Calculated properties

r2SCAN, of the electrons alone, at long wavelengths run on CaCdF4 (I41/amd) finished: Δn = 0.002, RI = 1.551
r2SCAN+rVV10 run on Pt3Pb2Te2 (Pmmn) finished: K_0 = 45 GPa